Calculated properties

AlN, Hᵢ-Li_Al associate, charge +1, spin 1, about Cs symmetry, nucleus: Al with 4 N at 1.86 to 1.94 Å and 1 Li at 2.54 Å, 1.94 Å from the atom with the most spin, mean of 2 alike by r2SCAN on HSE06 geometries (remark: the ground state is unsure) => ²⁷Al CQ 8.18 MHz, Voronoi atomic spin population ρ -0.001 electrons